Q: What does PET-OMAD-S (machine-learned potential) give for Sn3Ge6C (R3m, #160)?
A: The enthalpy of formation is 0.4 eV atom⁻¹.

Q: What does PBEsol give for Mg2Ni2Al (Immm)?
A: The average volume per atom is 15 Å3/atom.